Computed values

Formula  Symmetry  Theory  Theoretical density [g/cc]  Mean nearest-neighbour distance [Å]  Cell parameter a [Å]  c-axis lattice parameter [Å]  Average Se-site bond length (3 nearest neighbors) [Å]
MoWSn2Se8  #156  r²SCAN+rVV10  6.877  2.637  3.530  25.71  2.637